Calculated properties

bare W(110) slab, methoxo(methyl)bis(methylcyclopentadienyl)hafnium adsorbed on a full inhibitor layer of bis(dimethylamino)dimethylsilane (bound by SiMe2(NMe2)2 → SiC4H12N* + C2H6N*; 1.3 per nm²), slab cell with a surface area of 1.48 nm² by transition-state theory on optB88-vdW//r2SCAN+rVV10 (remark: not checked against measurements; with estimated vibrations) => kB T² d ln k_des/dT for molecular desorption at 250 °C 0.85 eV, decadic logarithm of the molecular desorption rate constant in s⁻¹ at 150 °C 8.6, decadic logarithm of the molecular desorption rate constant in s⁻¹ at 250 °C 10.5, decadic logarithm of the molecular desorption rate constant in s⁻¹ at 350 °C 11.8
a-SiO2 (4.1 OH/nm²), MoOF4 adsorbed on a full inhibitor layer of acetic acid (bound by AcOH + OH* → C2H3O2* + H2O; 3.4 per nm²), less one molecule per cell,, slab cell with a surface area of 1.45 nm² by transition-state theory on r2SCAN+rVV10 (remark: not checked against measurements; one patch of a glass that a learned potential made; the slab has a lower form; with estimated vibrations) => kB T² d ln k_des/dT for molecular desorption at 400 °C 1.08 eV, log10 of the pre-exponential factor for molecular desorption in s⁻¹ at 400 °C 17.9, decadic logarithm of the molecular desorption rate constant in s⁻¹ at 250 °C 7.5, decadic logarithm of the molecular desorption rate constant in s⁻¹ at 400 °C 9.8, decadic logarithm of the molecular desorption rate constant in s⁻¹ at 550 °C 11.3
bare amorphous HfO2 substrate, MoO2Cl2 adsorbed, slab cell with a surface area of 1.19 nm² by transition-state theory on rev-vdW-DF2//r2SCAN+rVV10 (remark: this method missed its lab check on desorption; one patch of a glass that a learned potential made) => kB T² d ln k_des/dT for molecular desorption at 250 °C 2.52 eV, decadic logarithm of the molecular desorption rate constant in s⁻¹ at 150 °C -12.0, decadic logarithm of the molecular desorption rate constant in s⁻¹ at 250 °C -6.2, decadic logarithm of the molecular desorption rate constant in s⁻¹ at 350 °C -2.4, decadic logarithm of the molecular desorption rate constant in s⁻¹ at 450 °C 0.4
a-Si3N4 with 4.3 NH2/nm² and 4.3 NH/nm², MoOF4 adsorbed, slab cell with a surface area of 1.16 nm² by transition-state theory on r2SCAN+rVV10 (remark: not checked against measurements; an electron probably moves on adsorption; one patch of a glass that a learned potential made; the slab has a lower form) => kB T² d ln k_des/dT for molecular desorption at 250 °C 1.42 eV, log10 of the pre-exponential factor for molecular desorption in s⁻¹ at 250 °C 17.1, decadic logarithm of the molecular desorption rate constant in s⁻¹ at 150 °C 0.1, decadic logarithm of the molecular desorption rate constant in s⁻¹ at 250 °C 3.4, decadic logarithm of the molecular desorption rate constant in s⁻¹ at 350 °C 5.6, decadic logarithm of the molecular desorption rate constant in s⁻¹ at 450 °C 7.1